Formula & Space group & Theory & Result \\
\hline
LaYAu₂Si₂ & P-3m1 & r²SCAN & Au 5d orbital occupancy per atom 9.5; occupied Au 5d band center relative to the Fermi level -5.57 eV; Si 3p orbital occupancy per atom 3.3; occupied Si 3p band center relative to the Fermi level -2.75 eV \\
Ba₂MgGa₄Al₃ & P-4m2 & r²SCAN & ħω_p (intraband, unscreened) 3.68 eV; minimum unscreened ħω_p over polarizations 2.25 eV; lowest plasmon energy 11.81 eV; total solar absorptance of an opaque surface 42 %; luminous transmittance T_lum for a 10 nm thin film 17 %; hyperbolic bandwidth 0.00 eV \\
K₂CuRhCl₆ & Fm-3m & r²SCAN & minimum Rh–Cl interatomic distance 2.38 Å; minimum Cu–Cl interatomic distance 2.45 Å; minimum K–Cl interatomic distance 3.42 Å \\
Mn3Te8 & R-3 & r²SCAN+rVV10 & net magnetic moment μ 1.18 μB per atom \\
K3Sc2SbTe6 & C2/m & r²SCAN with spin–orbit coupling & VB spin splitting 0.00 meV; valence-band spin-splitting strength αv 0.00 eV Å; CB spin splitting 0.00 meV; CB spin-splitting coefficient α 0.00 eV Å \\
Sc3Pt2AuIn3 & P-62m & r²SCAN & DOS at EF 0.39 per eV per atom \\
Ra₂CeIrO₆ & Fm-3m & HSE06 & calculated energy gap 0.64 eV \\
AmTa2O7 & C2/m & r²SCAN & local magnetic moment on Am 4.85 μ_B \\